Calculated properties

According to HSE06, thortveitite-type Mn₂P₂O₇ (space group C2/m) has a computed electronic band gap of 5.09 eV.